Relaxed structures from a DFT study of a neutral In atom on Si's site in clean Si(001)-2×1, strained by +3.0% in its plane

They can include metastable forms and reference structures, such as a clean host or a free molecule. Learned potentials proposed many of the starting structures, and made any amorphous part.

A slab (H32InSi223, net moment 3 μB), relaxed in r2SCAN+rVV10 with the first 64 atoms held:
256
Lattice="15.836 0 0 0 15.836 0 0 0 30" pbc="T T F"
H 1.154 1.98 6
H 2.805 1.98 6
H 5.113 1.98 6
H 6.764 1.98 6
H 9.072 1.98 6
H 10.723 1.98 6
H 13.031 1.98 6
H 14.682 1.98 6
H 1.154 5.939 6
H 2.805 5.939 6
H 5.113 5.939 6
H 6.764 5.939 6
H 9.072 5.939 6
H 10.723 5.939 6
H 13.031 5.939 6
H 14.682 5.939 6
H 1.154 9.898 6
H 2.805 9.898 6
H 5.113 9.898 6
H 6.764 9.898 6
H 9.072 9.898 6
H 10.723 9.898 6
H 13.031 9.898 6
H 14.682 9.898 6
H 1.154 13.857 6
H 2.805 13.857 6
H 5.113 13.857 6
H 6.764 13.857 6
H 9.072 13.857 6
H 10.723 13.857 6
H 13.031 13.857 6
H 14.682 13.857 6
Si 0 1.98 6.942
Si 3.959 1.98 6.942
Si 7.918 1.98 6.942
Si 11.877 1.98 6.942
Si 0 5.939 6.942
Si 3.959 5.939 6.942
Si 7.918 5.939 6.942
Si 11.877 5.939 6.942
Si 0 9.898 6.942
Si 3.959 9.898 6.942
Si 7.918 9.898 6.942
Si 11.877 9.898 6.942
Si 0 13.857 6.942
Si 3.959 13.857 6.942
Si 7.918 13.857 6.942
Si 11.877 13.857 6.942
Si 0 0 8.273
Si 3.959 0 8.273
Si 7.918 0 8.273
Si 11.877 0 8.273
Si 0 3.959 8.273
Si 3.959 3.959 8.273
Si 7.918 3.959 8.273
Si 11.877 3.959 8.273
Si 0 7.918 8.273
Si 3.959 7.918 8.273
Si 7.918 7.918 8.273
Si 11.877 7.918 8.273
Si 0 11.877 8.273
Si 3.959 11.877 8.273
Si 7.918 11.877 8.273
Si 11.877 11.877 8.273
Si 1.98 0 9.598
Si 5.939 0.001 9.604
Si 9.898 0 9.598
Si 13.857 0.002 9.602
Si 1.979 3.959 9.598
Si 5.938 3.96 9.604
Si 9.897 3.959 9.598
Si 13.856 3.959 9.604
Si 1.98 7.918 9.598
Si 5.939 7.917 9.604
Si 9.898 7.918 9.598
Si 13.857 7.917 9.604
Si 1.979 11.877 9.598
Si 5.938 11.876 9.604
Si 9.897 11.877 9.598
Si 13.856 11.875 9.602
Si 1.98 1.98 10.923
Si 5.938 1.981 10.934
Si 9.897 1.98 10.924
Si 13.857 1.981 10.935
Si 1.98 5.939 10.923
Si 5.938 5.938 10.935
Si 9.897 5.939 10.924
Si 13.857 5.938 10.935
Si 1.98 9.897 10.924
Si 5.939 9.897 10.934
Si 9.897 9.897 10.924
Si 13.856 9.896 10.935
Si 1.979 13.856 10.923
Si 5.939 13.857 10.932
Si 9.898 13.857 10.923
Si 13.856 13.857 10.927
Si 0.008 1.98 12.257
Si 3.952 1.981 12.257
Si 7.924 1.981 12.258
Si 11.87 1.981 12.258
Si 0.008 5.938 12.257
Si 3.952 5.939 12.258
Si 7.924 5.938 12.258
Si 11.87 5.939 12.258
Si 0.007 9.896 12.258
Si 3.953 9.897 12.257
Si 7.924 9.896 12.258
Si 11.87 9.896 12.258
Si 0.002 13.856 12.251
Si 3.953 13.857 12.255
Si 7.924 13.856 12.256
Si 11.875 13.857 12.252
Si 3.948 0 13.583
Si 7.923 0 13.584
Si 0.014 3.96 13.586
Si 3.953 3.96 13.588
Si 7.929 3.959 13.588
Si 11.868 3.961 13.588
Si 0.009 7.916 13.588
Si 3.948 7.918 13.587
Si 7.923 7.917 13.588
Si 11.865 7.917 13.588
Si 0.007 11.879 13.58
Si 3.954 11.878 13.584
Si 7.929 11.877 13.584
Si 11.872 11.88 13.581
Si 0.005 15.833 13.58
Si 11.869 15.834 13.581
Si 5.933 0.001 14.893
Si 13.855 0.003 14.893
Si 1.984 3.961 14.939
Si 5.942 3.961 14.896
Si 9.898 3.961 14.94
Si 13.861 3.961 14.891
Si 1.979 7.917 14.939
Si 5.934 7.916 14.896
Si 9.893 7.916 14.937
Si 13.855 7.915 14.894
Si 1.978 11.881 14.923
Si 5.943 11.876 14.895
Si 9.903 11.882 14.927
Si 13.858 11.873 14.893
Si 1.974 15.83 14.926
Si 9.897 15.833 14.925
Si 5.939 1.981 16.213
Si 13.856 1.986 16.213
Si 5.939 5.938 16.219
Si 13.858 5.937 16.214
Si 5.939 9.896 16.214
Si 13.856 9.892 16.216
Si 5.939 13.858 16.213
Si 13.854 13.856 16.207
Si 1.973 1.97 16.261
Si 9.903 1.97 16.262
Si 1.989 5.939 16.285
Si 9.89 5.94 16.284
Si 1.974 9.908 16.26
Si 9.903 9.905 16.261
Si 1.984 13.853 16.268
Si 9.89 13.859 16.269
Si 3.978 1.972 17.557
Si 7.897 1.974 17.559
Si 11.908 1.985 17.569
Si 15.805 1.985 17.57
Si 4.002 5.939 17.59
Si 7.877 5.941 17.59
Si 11.91 5.938 17.57
Si 15.806 5.938 17.573
Si 3.977 9.906 17.557
Si 7.899 9.901 17.558
Si 11.906 9.89 17.57
Si 15.808 9.894 17.571
Si 3.994 13.851 17.576
Si 7.88 13.861 17.578
Si 11.903 13.861 17.559
Si 15.807 13.851 17.558
Si 7.886 0.009 18.91
Si 11.93 0.004 18.891
Si 3.99 3.934 18.897
Si 7.862 3.936 18.891
Si 11.891 3.965 18.903
Si 15.781 3.964 18.909
Si 4.025 7.946 18.891
Si 7.892 7.94 18.9
Si 11.929 7.909 18.908
Si 15.818 7.914 18.907
Si 3.996 11.871 18.911
Si 7.853 11.874 18.894
Si 11.896 11.881 18.877
Si 15.777 11.877 18.894
Si 4.024 15.834 18.896
Si 15.805 15.83 18.88
Si 9.918 0.011 20.136
Si 1.966 3.973 20.149
Si 9.868 3.981 20.148
Si 2.014 7.896 20.138
Si 1.96 11.866 20.133
Si 9.873 11.876 20.108
Si 1.996 15.834 20.104
Si 9.914 7.904 20.153
Si 5.925 3.859 20.282
Si 13.827 3.959 20.319
Si 13.88 7.924 20.325
Si 5.957 8.026 20.288
Si 13.823 11.888 20.299
Si 13.878 15.821 20.304
Si 5.927 11.885 20.353
Si 5.953 15.816 20.351
Si 1.953 1.964 21.405
Si 9.921 2.004 21.43
Si 1.963 9.873 21.426
Si 9.91 9.904 21.403
Si 1.966 13.867 21.406
Si 9.896 13.852 21.397
Si 1.955 5.944 21.492
Si 9.929 5.932 21.496
Si 5.941 1.956 21.696
Si 13.844 1.96 21.66
Si 13.845 5.939 21.69
Si 5.981 9.92 21.722
Si 13.824 9.927 21.668
Si 5.973 13.85 21.71
Si 13.825 13.849 21.686
In 5.95 5.942 21.798
Si 11.803 1.867 22.899
Si 3.829 1.984 22.901
Si 8.033 2.01 22.928
Si 0.063 2.059 22.879
Si 0.045 5.835 22.921
Si 11.82 6.044 22.932
Si 3.859 9.845 22.921
Si 11.773 9.829 22.902
Si 0.05 10.006 22.879
Si 8.091 9.974 22.946
Si 8.061 13.748 22.927
Si 0.077 13.761 22.886
Si 3.866 13.89 22.888
Si 11.748 13.943 22.905
Si 8.149 5.935 23.104
Si 3.742 5.979 23.102
Si 2.906 11.872 23.597
Si 10.882 11.881 23.612
Si 0.828 15.83 23.644
Si 8.956 15.806 23.608
Si 2.786 3.958 23.7
Si 0.74 7.94 23.682
Si 9.079 7.964 23.721
Si 11.189 3.94 23.751
Si 3.107 0.009 23.959
Si 8.875 3.928 24.063
Si 2.998 7.963 24.07
Si 0.682 11.879 24.207
Si 0.556 3.922 24.263
Si 11.317 7.959 24.304
Si 8.663 11.873 24.288
Si 11.185 15.828 24.262

A slab (H32InSi223, net moment 1 μB), relaxed in r2SCAN+rVV10 with the first 64 atoms held:
256
Lattice="15.836 0 0 0 15.836 0 0 0 30" pbc="T T F"
H 1.154 1.98 6
H 2.805 1.98 6
H 5.113 1.98 6
H 6.764 1.98 6
H 9.072 1.98 6
H 10.723 1.98 6
H 13.031 1.98 6
H 14.682 1.98 6
H 1.154 5.939 6
H 2.805 5.939 6
H 5.113 5.939 6
H 6.764 5.939 6
H 9.072 5.939 6
H 10.723 5.939 6
H 13.031 5.939 6
H 14.682 5.939 6
H 1.154 9.898 6
H 2.805 9.898 6
H 5.113 9.898 6
H 6.764 9.898 6
H 9.072 9.898 6
H 10.723 9.898 6
H 13.031 9.898 6
H 14.682 9.898 6
H 1.154 13.857 6
H 2.805 13.857 6
H 5.113 13.857 6
H 6.764 13.857 6
H 9.072 13.857 6
H 10.723 13.857 6
H 13.031 13.857 6
H 14.682 13.857 6
Si 0 1.98 6.942
Si 3.959 1.98 6.942
Si 7.918 1.98 6.942
Si 11.877 1.98 6.942
Si 0 5.939 6.942
Si 3.959 5.939 6.942
Si 7.918 5.939 6.942
Si 11.877 5.939 6.942
Si 0 9.898 6.942
Si 3.959 9.898 6.942
Si 7.918 9.898 6.942
Si 11.877 9.898 6.942
Si 0 13.857 6.942
Si 3.959 13.857 6.942
Si 7.918 13.857 6.942
Si 11.877 13.857 6.942
Si 0 0 8.273
Si 3.959 0 8.273
Si 7.918 0 8.273
Si 11.877 0 8.273
Si 0 3.959 8.273
Si 3.959 3.959 8.273
Si 7.918 3.959 8.273
Si 11.877 3.959 8.273
Si 0 7.918 8.273
Si 3.959 7.918 8.273
Si 7.918 7.918 8.273
Si 11.877 7.918 8.273
Si 0 11.877 8.273
Si 3.959 11.877 8.273
Si 7.918 11.877 8.273
Si 11.877 11.877 8.273
Si 1.98 0.001 9.597
Si 5.938 0.001 9.604
Si 9.898 0.001 9.598
Si 13.857 0.002 9.603
Si 1.979 3.959 9.597
Si 5.938 3.96 9.604
Si 9.897 3.959 9.598
Si 13.857 3.959 9.604
Si 1.98 7.918 9.597
Si 5.939 7.917 9.604
Si 9.898 7.917 9.598
Si 13.857 7.917 9.604
Si 1.979 11.877 9.598
Si 5.938 11.876 9.604
Si 9.897 11.877 9.598
Si 13.857 11.875 9.603
Si 1.98 1.98 10.923
Si 5.938 1.981 10.935
Si 9.897 1.98 10.925
Si 13.857 1.981 10.936
Si 1.98 5.938 10.923
Si 5.938 5.938 10.935
Si 9.897 5.939 10.925
Si 13.857 5.938 10.935
Si 1.98 9.897 10.923
Si 5.938 9.896 10.934
Si 9.897 9.896 10.924
Si 13.857 9.896 10.935
Si 1.979 13.857 10.922
Si 5.938 13.857 10.933
Si 9.898 13.857 10.923
Si 13.857 13.857 10.927
Si 0.008 1.981 12.258
Si 3.952 1.982 12.257
Si 7.923 1.981 12.258
Si 11.87 1.981 12.259
Si 0.008 5.938 12.257
Si 3.951 5.938 12.258
Si 7.924 5.938 12.258
Si 11.871 5.939 12.258
Si 0.008 9.895 12.257
Si 3.952 9.896 12.257
Si 7.924 9.895 12.257
Si 11.87 9.896 12.258
Si 0.003 13.857 12.251
Si 3.952 13.858 12.255
Si 7.923 13.857 12.255
Si 11.875 13.857 12.251
Si 3.947 0.001 13.583
Si 7.922 0 13.584
Si 0.015 3.96 13.588
Si 3.952 3.96 13.589
Si 7.929 3.959 13.588
Si 11.869 3.961 13.589
Si 0.01 7.916 13.588
Si 3.947 7.917 13.587
Si 7.923 7.917 13.588
Si 11.865 7.916 13.588
Si 0.009 11.879 13.579
Si 3.951 11.878 13.581
Si 7.928 11.877 13.582
Si 11.873 11.88 13.58
Si 0.005 15.833 13.581
Si 11.869 15.834 13.582
Si 5.932 0.002 14.893
Si 13.856 0.004 14.893
Si 1.985 3.961 14.942
Si 5.941 3.961 14.897
Si 9.899 3.961 14.941
Si 13.862 3.961 14.892
Si 1.979 7.915 14.941
Si 5.933 7.915 14.895
Si 9.893 7.916 14.937
Si 13.856 7.915 14.894
Si 1.979 11.881 14.925
Si 5.939 11.876 14.889
Si 9.903 11.882 14.925
Si 13.86 11.873 14.889
Si 1.973 15.831 14.929
Si 9.897 15.833 14.925
Si 5.939 1.981 16.214
Si 13.857 1.986 16.215
Si 5.94 5.938 16.22
Si 13.859 5.937 16.215
Si 5.935 9.898 16.209
Si 13.859 9.894 16.213
Si 5.935 13.856 16.208
Si 13.857 13.854 16.204
Si 1.974 1.97 16.266
Si 9.903 1.97 16.263
Si 1.989 5.938 16.29
Si 9.89 5.94 16.284
Si 1.974 9.907 16.263
Si 9.903 9.906 16.258
Si 1.984 13.854 16.271
Si 9.89 13.858 16.267
Si 7.894 9.903 17.549
Si 3.98 1.972 17.561
Si 7.898 1.975 17.559
Si 11.909 1.985 17.57
Si 15.804 1.986 17.575
Si 4.003 5.939 17.594
Si 7.878 5.941 17.59
Si 11.911 5.938 17.571
Si 15.805 5.937 17.578
Si 3.978 9.904 17.559
Si 11.909 9.891 17.565
Si 15.807 9.893 17.573
Si 3.995 13.852 17.578
Si 7.876 13.859 17.57
Si 11.906 13.86 17.554
Si 15.806 13.851 17.56
Si 7.884 0.002 18.901
Si 11.933 -0.001 18.885
Si 3.992 3.934 18.901
Si 7.866 3.937 18.893
Si 11.89 3.965 18.904
Si 15.778 3.964 18.918
Si 4.028 7.946 18.896
Si 7.89 7.948 18.891
Si 11.932 7.913 18.903
Si 15.817 7.914 18.911
Si 3.996 11.871 18.912
Si 7.847 11.874 18.887
Si 11.896 11.881 18.874
Si 15.777 11.876 18.896
Si 4.028 15.834 18.902
Si 15.805 15.829 18.883
Si 1.997 -0.002 20.106
Si 9.917 0.002 20.118
Si 2.015 7.895 20.14
Si 9.914 7.916 20.136
Si 1.96 11.866 20.134
Si 9.868 11.877 20.097
Si 1.967 3.973 20.154
Si 9.87 3.983 20.153
Si 5.929 3.86 20.285
Si 13.821 3.959 20.329
Si 13.877 7.921 20.329
Si 5.964 8.027 20.292
Si 13.821 11.886 20.299
Si 13.876 15.821 20.308
Si 5.927 11.885 20.353
Si 5.96 15.816 20.356
Si 1.955 1.963 21.41
Si 9.927 1.988 21.416
Si 1.963 9.872 21.427
Si 9.908 9.909 21.393
Si 1.967 13.867 21.407
Si 9.893 13.851 21.386
Si 1.956 5.945 21.496
Si 9.935 5.953 21.482
Si 5.955 1.958 21.702
Si 13.836 1.956 21.67
Si 13.834 5.941 21.703
Si 5.985 9.923 21.724
Si 13.824 9.926 21.669
Si 5.978 13.847 21.715
Si 13.827 13.847 21.686
In 5.965 5.942 21.806
Si 11.785 1.864 22.9
Si 3.837 1.984 22.902
Si 8.059 2.013 22.923
Si 0.06 2.059 22.882
Si 0.042 5.834 22.924
Si 11.799 6.045 22.94
Si 3.861 9.846 22.921
Si 11.77 9.83 22.902
Si 0.052 10.006 22.881
Si 8.067 13.731 22.936
Si 0.079 13.758 22.888
Si 3.868 13.889 22.889
Si 11.745 13.934 22.899
Si 8.097 9.984 22.951
Si 8.173 5.925 23.098
Si 3.749 5.979 23.101
Si 2.904 11.871 23.598
Si 10.867 11.876 23.619
Si 0.829 15.83 23.643
Si 8.969 15.791 23.61
Si 2.792 3.957 23.701
Si 0.742 7.939 23.682
Si 9.087 7.971 23.722
Si 11.192 3.935 23.811
Si 3.109 0.009 23.955
Si 8.922 3.924 24.037
Si 3.001 7.962 24.068
Si 0.681 11.877 24.213
Si 11.189 15.816 24.248
Si 0.562 3.921 24.262
Si 11.318 7.966 24.301
Si 8.65 11.869 24.325

A slab (H32InSi223, net moment 3 μB), relaxed in r2SCAN+rVV10 with the first 64 atoms held:
256
Lattice="15.836 0 0 0 15.836 0 0 0 30" pbc="T T F"
H 1.154 1.98 6
H 2.805 1.98 6
H 5.113 1.98 6
H 6.764 1.98 6
H 9.072 1.98 6
H 10.723 1.98 6
H 13.031 1.98 6
H 14.682 1.98 6
H 1.154 5.939 6
H 2.805 5.939 6
H 5.113 5.939 6
H 6.764 5.939 6
H 9.072 5.939 6
H 10.723 5.939 6
H 13.031 5.939 6
H 14.682 5.939 6
H 1.154 9.898 6
H 2.805 9.898 6
H 5.113 9.898 6
H 6.764 9.898 6
H 9.072 9.898 6
H 10.723 9.898 6
H 13.031 9.898 6
H 14.682 9.898 6
H 1.154 13.857 6
H 2.805 13.857 6
H 5.113 13.857 6
H 6.764 13.857 6
H 9.072 13.857 6
H 10.723 13.857 6
H 13.031 13.857 6
H 14.682 13.857 6
Si 0 1.98 6.942
Si 3.959 1.98 6.942
Si 7.918 1.98 6.942
Si 11.877 1.98 6.942
Si 0 5.939 6.942
Si 3.959 5.939 6.942
Si 7.918 5.939 6.942
Si 11.877 5.939 6.942
Si 0 9.898 6.942
Si 3.959 9.898 6.942
Si 7.918 9.898 6.942
Si 11.877 9.898 6.942
Si 0 13.857 6.942
Si 3.959 13.857 6.942
Si 7.918 13.857 6.942
Si 11.877 13.857 6.942
Si 0 0 8.273
Si 3.959 0 8.273
Si 7.918 0 8.273
Si 11.877 0 8.273
Si 0 3.959 8.273
Si 3.959 3.959 8.273
Si 7.918 3.959 8.273
Si 11.877 3.959 8.273
Si 0 7.918 8.273
Si 3.959 7.918 8.273
Si 7.918 7.918 8.273
Si 11.877 7.918 8.273
Si 0 11.877 8.273
Si 3.959 11.877 8.273
Si 7.918 11.877 8.273
Si 11.877 11.877 8.273
Si 1.979 0 9.598
Si 5.938 0.001 9.604
Si 9.897 0 9.598
Si 13.856 0.002 9.602
Si 1.98 3.959 9.598
Si 5.939 3.959 9.604
Si 9.898 3.959 9.598
Si 13.857 3.959 9.604
Si 1.979 7.918 9.598
Si 5.938 7.917 9.604
Si 9.897 7.918 9.598
Si 13.856 7.917 9.604
Si 1.98 11.877 9.598
Si 5.939 11.876 9.603
Si 9.898 11.877 9.598
Si 13.857 11.875 9.602
Si 1.98 1.98 10.924
Si 5.939 1.98 10.934
Si 9.897 1.98 10.923
Si 13.856 1.981 10.935
Si 1.98 5.939 10.924
Si 5.939 5.938 10.935
Si 9.897 5.939 10.923
Si 13.856 5.939 10.935
Si 1.98 9.897 10.924
Si 5.938 9.897 10.934
Si 9.897 9.897 10.924
Si 13.857 9.896 10.935
Si 1.979 13.857 10.923
Si 5.939 13.856 10.932
Si 9.898 13.856 10.923
Si 13.857 13.857 10.927
Si 0.007 1.981 12.258
Si 3.953 1.981 12.258
Si 7.925 1.981 12.257
Si 11.869 1.981 12.257
Si 0.007 5.938 12.258
Si 3.953 5.939 12.258
Si 7.925 5.938 12.258
Si 11.87 5.939 12.257
Si 0.007 9.896 12.258
Si 3.953 9.896 12.258
Si 7.924 9.896 12.257
Si 11.87 9.896 12.258
Si 0.002 13.856 12.252
Si 3.954 13.857 12.255
Si 7.924 13.856 12.255
Si 11.875 13.857 12.251
Si 3.954 0 13.584
Si 7.929 -0.001 13.583
Si 0.009 3.961 13.588
Si 3.948 3.96 13.588
Si 7.924 3.959 13.587
Si 11.863 3.961 13.586
Si 0.012 7.916 13.588
Si 3.954 7.918 13.588
Si 7.929 7.917 13.587
Si 11.868 7.917 13.588
Si 0.005 11.879 13.581
Si 3.948 11.878 13.583
Si 7.923 11.877 13.584
Si 11.87 11.88 13.58
Si 0.008 15.833 13.581
Si 11.873 15.834 13.58
Si 5.944 0.001 14.893
Si 13.858 0.003 14.893
Si 1.979 3.961 14.94
Si 5.935 3.961 14.896
Si 9.893 3.961 14.939
Si 13.852 3.962 14.891
Si 1.984 7.916 14.937
Si 5.944 7.916 14.896
Si 9.898 7.917 14.939
Si 13.858 7.916 14.894
Si 1.974 11.882 14.927
Si 5.933 11.876 14.895
Si 9.898 11.881 14.923
Si 13.855 11.873 14.893
Si 1.98 15.832 14.925
Si 9.903 15.83 14.926
Si 5.938 1.981 16.213
Si 13.857 1.986 16.213
Si 5.938 5.938 16.219
Si 13.855 5.937 16.214
Si 5.938 9.896 16.214
Si 13.857 9.892 16.216
Si 5.938 13.857 16.214
Si 13.859 13.856 16.207
Si 1.974 1.97 16.262
Si 9.904 1.97 16.262
Si 1.987 5.94 16.284
Si 9.888 5.939 16.285
Si 1.975 9.905 16.261
Si 9.903 9.908 16.261
Si 1.987 13.859 16.269
Si 9.893 13.853 16.268
Si 3.98 1.973 17.558
Si 7.899 1.972 17.557
Si 11.908 1.985 17.57
Si 15.805 1.986 17.569
Si 4 5.94 17.589
Si 7.876 5.939 17.59
Si 11.907 5.939 17.573
Si 15.803 5.939 17.57
Si 3.978 9.9 17.558
Si 7.899 9.906 17.557
Si 11.905 9.894 17.571
Si 15.808 9.891 17.57
Si 3.996 13.861 17.579
Si 7.883 13.851 17.576
Si 11.906 13.851 17.558
Si 15.81 13.862 17.559
Si 3.991 0.009 18.91
Si 7.853 -0.001 18.896
Si 15.783 0.005 18.89
Si 4.016 3.935 18.889
Si 7.887 3.934 18.897
Si 11.932 3.964 18.91
Si 15.822 3.965 18.902
Si 3.985 7.94 18.899
Si 7.852 7.947 18.891
Si 11.895 7.915 18.907
Si 15.784 7.909 18.908
Si 4.024 11.874 18.895
Si 7.881 11.871 18.912
Si 11.936 11.877 18.895
Si 15.818 11.881 18.877
Si 11.907 15.83 18.88
Si 1.958 0.012 20.135
Si 2.009 3.98 20.146
Si 9.863 7.896 20.139
Si 2.004 11.875 20.109
Si 9.917 11.866 20.134
Si 9.881 15.834 20.104
Si 9.911 3.972 20.15
Si 1.963 7.904 20.152
Si 5.953 3.859 20.282
Si 13.886 3.959 20.319
Si 13.832 7.924 20.324
Si 5.919 8.027 20.288
Si 13.891 11.888 20.299
Si 13.835 15.821 20.304
Si 5.95 11.885 20.353
Si 5.924 15.816 20.351
Si 1.956 2.005 21.43
Si 9.925 1.963 21.406
Si 1.967 9.903 21.403
Si 9.914 9.873 21.427
Si 1.98 13.853 21.397
Si 9.912 13.867 21.406
Si 1.947 5.93 21.494
Si 9.922 5.944 21.492
Si 5.937 1.956 21.696
Si 13.868 1.96 21.659
Si 13.868 5.939 21.69
Si 5.896 9.921 21.722
Si 13.889 9.927 21.668
Si 13.888 13.85 21.686
Si 5.903 13.85 21.71
In 5.927 5.943 21.798
Si 0.072 1.863 22.899
Si 3.845 2.008 22.927
Si 8.047 1.985 22.901
Si 11.815 2.061 22.88
Si 11.832 5.834 22.921
Si 0.057 6.048 22.933
Si 0.104 9.828 22.903
Si 8.018 9.846 22.92
Si 3.786 9.974 22.946
Si 11.827 10.007 22.879
Si 3.815 13.749 22.926
Si 11.8 13.76 22.886
Si 0.129 13.944 22.905
Si 8.011 13.89 22.888
Si 3.727 5.938 23.102
Si 8.136 5.98 23.101
Si 0.993 11.881 23.609
Si 8.974 11.872 23.595
Si 2.919 15.807 23.609
Si 11.052 15.831 23.642
Si 0.689 3.94 23.737
Si 9.091 3.958 23.699
Si 11.138 7.94 23.678
Si 2.797 7.966 23.721
Si 8.772 0.009 23.953
Si 3 3.929 24.055
Si 8.88 7.963 24.069
Si 11.197 11.879 24.211
Si 11.321 3.922 24.266
Si 0.559 7.96 24.31
Si 3.211 11.874 24.287
Si 0.689 15.827 24.27
